Computed values

- grain boundary diffusion of F along the Σ5 (310)[001] symmetric tilt grain boundary in fcc Ir: PBEsol (remark: the same calculation in r2SCAN missed its lab check) energy difference between substitutional F and the most stable state of F there 0.03 eV, substitutional fluorine–iridium vacancy pair energy relative to the most stable fluorine state there 1.10 eV, relative energy of interstitial F, referenced to the most stable F state there 0.00 eV